Simulation summary

crystal & space group & system & theory & remark & result \\
\hline
TiCoCuAg & P4mm & - & GGA-PBEsol & - & formation energy per atom -0.05 eV per atom \\
GaAlN2 & P3m1 & P3m1 order with 50% unlike pairs & PET-OMat-S (machine-learned potential) & - & energy difference ΔE with respect to the P3m1 arrangement having 33% dissimilar-atom pairs 0.521 meV per atom \\
TaS2 & - & freestanding sheet, -1.5% equibiaxial in-plane strain & GGA-PBEsol & - & electron work function 5.90 eV \\
ordered Mo0.5W0.5O3 & Amm2 & +1.6% biaxial (001) strain at constant perpendicular cell length & GGA-PBE & doubtful & mh* (harmonic average over directions) 1.714 m_e \\
Hg3STe2 & P3m1 & - & LDA & - & formation energy per atom -0.11 eV per atom \\
Sb2Se2Te & - & sheet, +3% biaxial strain in its plane & LDA & - & frequency of the lowest Γ-point optical mode (negative values denote imaginary frequencies) 49.06 1/cm \\
VAs & P63/mmc & - & WC & doubtful & mean carrier speed at the Fermi energy 2.066 10⁵ m/s \\
zinc-blende GaSb & F-43m & ε_biax = +2% in the (001) plane & GGA-PBEsol & - & volume 29.1 Å³ per atom \\